## AgCoO2 [P6_3/mmc, no. 194], interstitial cobalt
HSE06 results
(+/0) donor level above the valence band: 0.78 eV
(+/0) donor level below the conduction band: 1.98 eV